DFT results

C DB backed by three Si atoms near the 4H-SiC(0001)/Al2O3 interface, 0.9 Å into the 4H-SiC from interface 2, the C face, (000-1), of 4H-SiC against Al2O3, total charge +1, reaction: C-H → bare C + H in a nearby bond; DFT-r2SCAN (remark: one path at one site in one model; the bonds that change differ from those named; the same calculation in HSE06 missed its lab check); energy of the transition state relative to the neutral passivated site alone and a hole at the valence edge of 4H-SiC: 3.20 eV; energy of the final state relative to the neutral passivated site alone and a hole at the valence edge of 4H-SiC: 0.77 eV